Simulation summary

We ran r²SCAN on TiRh3 [Pm-3m] (+3% uniaxial strain along [111]) and found that its length of lattice vector a is 3.845 angstrom, its mass per unit volume is 10.43 g/cm³, its mean nearest-neighbour distance is 2.686 angstrom, its smallest first-neighbour distance of titanium is 2.686 angstrom, its maximum distance from Ti to its first-shell neighbors is 2.751 angstrom and its strain averaged over the two transverse directions is -0.564 %. Experiment gives unstrained TiRh3 (L1_2, Pm-3m) a = 3.823 Å. Experiment gives unstrained TiRh3 (Pm-3m) a density of 10.51 g/cm³.
When Ba4Hg2BiAsSb2 [Pm] is calculated with HSE06 (remark: doubtful: the cell and its end members may not have kept one structure), the E_mix (ref. Ba2HgAsSb and Ba2HgBiSb, both P21/m) is 26.45 meV atom⁻¹.